Calculated properties

Within MACE-MPA-0 (machine-learned potential), Pd7Ni5 (C2/m) is found to have a bulk modulus B$_{0}$ of 169 GPa.

Within DFT (PBEsol), Mg$_{2}$Sn$_{5}$(100) (P4/mbm) (10.4 Å thin film) (remark: doubtful) is found to have a N(E) within ~0.2 eV of E$_{F}$ of 0.467 states/eV per atom.

Within rMS-RPBEl, a sheet of Au$_{2}$BrI (remark: doubtful) is found to have an ionization potential (IP) of 4.68 eV.

Within r2SCAN meta-GGA, LaB$_{7}$C (P$\bar{6}$m2) (remark: doubtful: the cell and its end members may not have kept one structure) is found to have an enthalpy of mixing ΔH$_{mix}$ from the P6/mmm end members LaC$_{8}$ and LaB$_{8}$ of -78.33 meV per atom.

Within r2SCAN meta-GGA, the point defect V$_{\mathrm{Sr}}$[0] in BaSr$_{2}$ZnF$_{8}$ (P2/m) (pure-element reservoirs, 36-atom supercell) is found to have a ΔE$_{f}$ of 13.08 eV.

RuCoSi$_{2}$(001) (P2$_{1}$) (9.2 Å thin film) was studied in r2SCAN meta-GGA, where its magnetic moment equals 0.09 μB/atom.

Within HISS, Si substituting for Al (next to 6 Al, 6 Ni and 2 Pt) in PtNi2Al3 (Pmmm) (1 in 12) is found to have a N(E) within ~0.4 eV of E$_{F}$ of 0.266 states/eV per atom.

GdIr2 (Fd-3m) was studied in PBEsol+U, where its N(E) within ~0.4 eV of E$_{F}$ equals 0.752 states/eV per atom, its degree of spin polarisation around E$_{F}$ equals 7.36 % and its highest spin moment of any atom equals 6.926 μ_B.

Within DFT-LDA, the point defect V$_{\mathrm{Se}}$[0] (site 1 of 3) in CdSe (R3m) (Se-rich limit, 24-atom supercell) (remark: doubtful: it includes the strain energy of another functional's geometry) is found to have a ΔE$_{f}$ of 3.27 eV.

AgAl$_{3}$(100) (P4/nmm) (12.9 Å thin film) was studied in DFT-LDA (remark: doubtful), where its N(E) within ~0.2 eV of E$_{F}$ equals 0.375 states/eV per atom.

Within r2SCAN meta-GGA, Cs$_{4}$CrTe$_{4}$ (I$\bar{4}$2m) (remark: doubtful) is found to have an electron effective mass of 1.56 m_0.

Within DFT (PBEsol), a (10-10) film of CoPd (about 9 Å thick ({211} on the underlying cubic axes), with Ir for the outermost Pd) is found to have a N(E) within ~0.2 eV of E$_{F}$ of 1.358 states/eV per atom, a degree of spin polarisation around E$_{F}$ of -42.08 % and a highest spin moment of any atom of 1.956 μ_B.

The point defect Pb$_{\mathrm{Tl}}$ in pyrochlore Tl$_{2}$Pt$_{2}$O$_{7}$ (site fraction 1/8) was studied in r2SCAN meta-GGA, where its unit-cell parameter a equals 10.21 Å, its average distance from the dopant site to its 8 nearest neighbors equals 2.446 Å and its relative change in mean atomic volume equals 0.778 %.

Within DFT (PBEsol), Pt6Ge3Si (Amm2) is found to have a lowest q = 0 optical phonon frequency ν$_{opt}$ (minus sign if imaginary) of 56.72 cm-1.

Ta$_{2}$V$_{2}$CrMn (P4mm) was studied in r2SCAN meta-GGA, where its calculated bandgap energy equals 0.00 eV.

The point defect S$_{\mathrm{Pb}}$[0] (site 2 of 3) in Pb$_{3}$Cd$_{3}$S$_{5}$Se (P1) (pure-element reservoirs, 24-atom supercell) was studied in DFT-LDA (remark: doubtful: it includes the strain energy of another functional's geometry), where its ΔE$_{f}$ equals 1.69 eV.

Within HSE06 hybrid DFT, U$_{2}$CrN$_{3}$ (Immm) (remark: doubtful) is found to have a highest spin moment of any atom of 2.477 μ_B.

Within r2SCAN meta-GGA, the point defect Zr$_{\mathrm{Ti}}$ in Ti$_{2}$InN (P6$_{3}$/mmc) (site fraction 1/16) is found to have a N(E) within ~0.4 eV of E$_{F}$ of 0.507 states/eV per atom.

TiMoTaC3 (C2/m) was studied in MACE-MPA-0 (machine-learned potential), where its average volume per atom equals 10.6 Å^3/atom.

Within r2SCAN meta-GGA, the point defect V$_{\mathrm{C}}$[0] in Zr$_{2}$C (P$\bar{3}$m1) (calculated in a cell of 27 atoms) is found to have an average outward displacement of the defect's nearest neighbors of 0.065 Å and a largest displacement magnitude among host-lattice atoms of 0.065 Å.

A (10-10) film of Y$_{6}$MnSn$_{2}$ (roughly 14 angstroms thick, using the ordered phase's crystallographic axes, outermost tin atoms replaced by lead) was studied in DFT (PBEsol), where its ⟨d$_{NN}$⟩ equals 3.032 Å, its thickness excluding van der Waals radii equals 12.14 Å and its nearest-neighbor distance between a substituted site and the rest of the film equals 3.076 Å.

Within AM05, the point defect As$_{\mathrm{i}}$[0] in Ga$_{5}$Al$_{2}$As$_{5}$Sb$_{2}$ (P1) (pure-element reservoirs, 28-atom supercell) (remark: doubtful: it includes the strain energy of another functional's geometry) is found to have a ΔE$_{f}$ of 2.80 eV.

Within DFT (PBEsol), the point defect Al$_{\mathrm{Ge}}$ (site 2 of 3) in ScGe$_{2}$ (C2/c) (site fraction 1/32) is found to have a N(E) within ~0.4 eV of E$_{F}$ of 0.404 states/eV per atom.

A neutral Pt-on-Cu antisite in Pt3Cu (Cmmm) (32-atom cell) was studied in r2SCAN meta-GGA, where its average outward displacement of the defect's nearest neighbors equals 0.029 Å and its largest displacement magnitude among host-lattice atoms equals 0.043 Å.

CaSnF$_{6}$(001) (Fm$\bar{3}$m) (12.7 Å thin film) was studied in MS2 (remark: doubtful: it includes the strain energy of another functional's geometry), where its surface energy per unit area equals 0.34 J/m².

Within DFT (PBEsol), a neutral Au vacancy in CaLaAuCu (F-43m) (32-atom cell) is found to have a N(E) within ~0.4 eV of E$_{F}$ of 0.694 states/eV per atom.

Al4AsSb3 (P3m1) was studied in LAK, where its hole effective mass m$_{h}$* harmonically averaged over directions equals 0.261 m_0.

A (001) film of AuBi (about 12 Å thick) was studied in HSE06 hybrid DFT, where its calculated bandgap energy equals 0.00 eV.

The (110) surface of anatase HfO2 (I41/amd) (7.0 Å film) was studied in PET-MAD-S 1.6 (machine-learned potential), where its surface energy per unit area equals 2.01 J/m².

The point defect Bi$_{\mathrm{Sb}}$ in CsLi$_{2}$Sb (Pmmn) (site fraction 1/8) was studied in HISS, where its calculated widest band gap in the vicinity of the Fermi level equals 1.560 eV and its calculated HOMO-LUMO gap equals 1.560 eV.

Co$_{2}$Hf$_{3}$Si$_{4}$(110) (C2/m) (14.2 Å thin film) was studied in r2SCAN meta-GGA, where its surface energy per unit area equals 2.11 J/m².

Within DFT (PBEsol), half-Heusler MgPdSb(110) (F$\bar{4}$3m) (15.5 Å thin film) (remark: doubtful) is found to have a N(E) within ~0.2 eV of E$_{F}$ of 0.427 states/eV per atom.